We ran WC on Al2Ni [Fm-3m] (on the lattice of Al2Cu) and found that its net magnetic moment is 0.00 μB per atom.